DFT results

[RPA@r²SCAN] Ir3Pt [P4/mmm]: ΔE_f = 0.0 eV/atom
[r²SCAN+rVV10] Sr2TeI2 [P-3m1]: ΔE_f = -2.1 eV/atom
[PBEsol] La3Zn2Ga [P4/mmm, no. 123]: ΔE_f = -0.4 eV/atom
[r2SCAN] Sc2LaSi6 [P6/mmm]: ΔE_f = -0.4 eV/atom
[PBEsol] NaLiMgS2 [P3m1, no. 156]: ΔE_f = -1.3 eV/atom
[PET-OMat-S (machine-learned potential)] Al4NAs2P [R3m, no. 160]: ΔE_f = -0.5 eV/atom
[PET-OMat-S (machine-learned potential)] SrMgPtGe2 [I-4m2, no. 119]: ΔE_f = -0.6 eV/atom
[OFR2] ScInAl2N4 [P2/m]: ΔE_f = -1.1 eV/atom
[PET-MAD-S 1.6 (machine-learned potential)] CsIF6 [R-3]: ΔE_f = -2.1 eV/atom
[r2SCAN] PdAl2 [I4/mmm, no. 139]: ΔE_f = -0.6 eV/atom
[r2SCAN] Ba2SrS3 [Immm, no. 71]: ΔE_f = -2.4 eV/atom
[PET-MAD-S 1.6 (machine-learned potential)] Fr2PI3Br2 [Cm]: ΔE_f = -1.2 eV/atom
[r²SCAN+rVV10] PtAsO2F6 [Cmmm, no. 65]: ΔE_f = -1.2 eV/atom
[HSE06] ZnY3N [Pmmm, no. 47]: ΔE_f = -0.8 eV/atom
[PBEsol] AlGa3CO4 [Cc, no. 9]: ΔE_f = -1.6 eV/atom
[r²SCAN+rVV10] InGa3P3Sb [P3m1, no. 156]: ΔE_f = -0.3 eV/atom
[HSE06] LuTaO4 [I-4m2, no. 119]: ΔE_f = -3.3 eV/atom
[AM05+SOC] HfTaCu [I4mm] (remark: doubtful: it includes the strain energy of another functional's geometry): ΔE_f = 0.1 eV/atom
[r2SCAN] CuHg2GaS4 [I-42m, no. 121]: ΔE_f = -0.5 eV/atom
[PBEsol] Pb8S3SeTe4 [R-3m, no. 166]: ΔE_f = -0.4 eV/atom
[r²SCAN+rVV10] VHgBr4 [C2/m] (remark: not the ground state; doubtful: it includes the strain energy of another functional's geometry): ΔE_f = -1.1 eV/atom
[PBEsol] Hf4CF3 [Pm-3m, no. 221]: ΔE_f = -1.0 eV/atom
[PBEsol] TiWCu [P4/nmm, no. 129]: ΔE_f = -0.1 eV/atom
[PBEsol] In2Ga4PBi5 [P3m1, no. 156]: ΔE_f = 0.1 eV/atom